{"compound": "monoclinic Sn2CrTl3Te6", "space_group": "C2/m", "method": "r2SCAN+rVV10", "nearest-neighbour Cr–Te distance [angstrom]": 2.77, "nearest-neighbour Sn–Te distance [angstrom]": 3.04, "nearest-neighbour Tl–Te distance [angstrom]": 3.31}
{"compound": "tetragonal InPdY2", "space_group": "P4/mmm", "method": "r²SCAN", "average QTAIM charge of Y [e]": 1.58, "average QTAIM charge of Pd [e]": -1.71, "average QTAIM charge of In [e]": -1.45}
{"compound": "CaAu2Bi", "space_group": "Fm-3m", "method": "r²SCAN", "ΔE_f [eV/atom]": -0.51}
{"compound": "tetragonal Pd2Fe", "space_group": "I4/mmm", "method": "r²SCAN", "mean ε2 over 800–2500 nm (interband only, no Drude term)": 33}
{"compound": "monoclinic NpNaKSe3", "space_group": "P2_1/m", "method": "r2SCAN+rVV10", "occupied Se 4p band center relative to the valence band maximum [eV]": -1.60}
{"compound": "La3SeS2", "space_group": "P-3m1", "method": "r2SCAN+rVV10", "mean ε2 over 800–2500 nm (interband only, no Drude term)": 6.4}
{"compound": "Bi2MgO4", "space_group": "C2/m", "method": "r²SCAN", "stiffness matrix element C11 [GPa]": 106, "stiffness matrix element C12 [GPa]": 15.0, "stiffness matrix element C13 [GPa]": 33.0, "stiffness matrix element C22 [GPa]": 177, "stiffness matrix element C23 [GPa]": 43.1, "stiffness matrix element C33 [GPa]": 87.3}
{"compound": "monoclinic Au6Sc2Y", "space_group": "C2/m", "method": "r²SCAN", "mean atomic volume [A^3/atom]": 19.3}